Calculated properties

Mg5AgSn4 in P4/mmm, (110) surface, 9.4 Å film | r²SCAN | average distance from each atom to its closest neighbor 3.005 angstrom | film thickness t from the outermost nuclear positions 7.219 angstrom | shortest interatomic contact 2.749 angstrom
tetragonal AuInSn in P4₂/mmc | SCAN (remark: doubtful: it includes the strain energy of another functional's geometry) | formation energy -0.27 eV/atom
C40 tungsten silicide, point defect Na_W, 1 of 9 replaced | PET-OMat-S (machine-learned potential) | substitutional energy 3.49 eV
tetragonal BeZnSn₂As₄ in I4̄2m | HSEsol | computed minimum direct band gap 0.862 eV
trigonal CsSnBiI₆ in P3̄1c | PBEsol | electron effective mass 0.56 m_e
(010)-oriented monoclinic Ge₆TeSe₅ surface in Cm, 5.9-Å-thick slab | PBE0@PBE | valence band maximum below the vacuum level 5.82 eV
monoclinic MnPt₂Cu₆ in C2/m | LDA (remark: not the ground state) | density of electronic states g(E) within roughly 0.2 eV on either side of the Fermi level 0.372 states/eV per atom | spin polarization near E_F -5.00 % | largest single-site spin moment (m_max) 3.453 μ_B
monoclinic Y₅Ir₃ in Cc, neutral point defect Ir_Y (5-fold site), supercell of 32 atoms, under yttrium-rich conditions | PBEsol | energy of formation 3.45 eV
SnGe2SiSe8 in P-4, Bi substituting for Se (next to 1 Ge and 1 Si), 1 in 16 | r²SCAN | lattice parameter a 5.899 angstrom | lattice constant c 10.03 angstrom | avg. dopant–NN distance (2 neighbors) 2.713 angstrom | per-atom volume change ΔV/V_0 0.733 %
monoclinic NiPtBi₂O₈ in P2/m, neutral point defect Ni_Bi, periodic cell with 24 atoms | r²SCAN (remark: doubtful) | total magnetic moment per cell 5.495 μ_B
Cs2GeSe3 in C2/m, neutral Se vacancy (site 3 of 3), 36-atom cell | HSE06 | computed largest energy gap near the Fermi level 2.180 eV | computed energy separation between the highest filled and lowest empty states 2.180 eV
2H-barium nickel trioxide, point defect Lu_Ba, 1 of 6 replaced | PBEsol | substitutional energy -0.38 eV
SrUO4 in R-3m, S substituting for O (10-fold site), 6.25% S | HSE06 | computed largest energy gap near the Fermi level 3.338 eV | computed energy separation between the highest filled and lowest empty states 3.338 eV
CuH in P63mc | LDA (remark: doubtful: it includes the strain energy of another functional's geometry) | formation energy 0.02 eV/atom [observed: formation enthalpy = 5.1 kcal/mol, or 0.111 eV/atom (298 K)]
tetragonal Nb₅S₂ in I4/mmm, neutral point defect Oᵢ, supercell of 35 atoms, under niobium-rich conditions | HSE06 (remark: doubtful: it includes the strain energy of another functional's geometry) | energy of formation -2.85 eV
tetragonal KAgSe in P4/nmm | r²SCAN | elastic modulus C44 10.85 GPa | ν (Hill average) 0.308 | longitudinal sound speed in the polycrystalline material 3.233 km/s | transverse acoustic velocity v_T in polycrystalline form 1.703 km/s | Debye temperature (elastic) 191.6 K
Cd3ZnS3Te in Cm, (010) surface, 4.1 Å film | r²SCAN | surface energy γ 0.26 J m-2
hexagonal Hf₆CrSn₂ in P6̄2m | rSCAN (remark: doubtful: it includes the strain energy of another functional's geometry) | formation energy -0.22 eV/atom
MgSc2Co in P4/mmm, Zr substituting for Sc, 1 in 16 | r²SCAN (remark: doubtful: the average over energy may be far from the value at the Fermi level itself, and can even change the other way) | density of electronic states g(E) within roughly 0.4 eV on either side of the Fermi level 0.475 states/eV per atom | spin polarization near E_F 31.87 %
trigonal Ti₃AgS₆ in P3̄1c | r²SCAN | lattice parameter a 5.951 angstrom | lattice constant c 12.78 angstrom
(101̄0)-oriented alpha-uranyl oxide surface in P3̄m1, 16.3-Å-thick slab | PBEsol+U | valence band maximum below the vacuum level 7.28 eV
SnGeSi10 in Pmm2, Al substituting for Si (site 7 of 10), 1 in 20 | HSE06 (remark: doubtful: it includes the strain energy of another functional's geometry) | substitutional energy 0.90 eV
tetragonal Mg₉GaSn₂ in P4/mmm, point defect Al_Sn, 1 of 8 replaced | PBEsol | substitutional energy 0.74 eV
orthorhombic Cs₂CuAs in Cmcm | PET-MAD-S 1.6 (machine-learned potential) | formation energy -0.42 eV/atom
Ba2CuGe2O7 in P-421m, (100) surface, 8.5 Å film | HISS | computed bandgap 3.08 eV
zinc blende aluminium nitride, point defect Au_Al, 1 of 16 replaced | PBEsol+D3(BJ) (remark: doubtful: it includes the strain energy of another functional's geometry) | substitutional energy 7.89 eV
trigonal VSn₄S₃Se₇ in P3m1, point defect Sb_Sn (site 2 of 4), 1 of 12 replaced | rVV10 | density of electronic states g(E) within roughly 0.4 eV on either side of the Fermi level 0.325 states/eV per atom | spin polarization near E_F 48.83 % | largest single-site spin moment (m_max) 1.518 μ_B
cubic HfTaAl₄ in F4̄3m, neutral point defect Al_Hf, periodic cell with 48 atoms | rSCAN | density of electronic states g(E) within roughly 0.4 eV on either side of the Fermi level 0.418 states/eV per atom
PtAu in Cmmm | HSE06 (remark: doubtful: it includes the strain energy of another functional's geometry) | formation energy 0.03 eV/atom
L12 Pt₃Sn in Pm3̄m, point defect Au_Sn, 1 of 8 replaced | r2SCAN+SOC | density of electronic states g(E) within roughly 0.4 eV on either side of the Fermi level 0.459 states/eV per atom
trigonal AlInGa₂O₆ in P3₁ | TASK | electron effective mass 0.43 m_e
cubic Zr₆In₂N in Fm3̄m | PBEsol | cell volume per atom 19.7 Å3/atom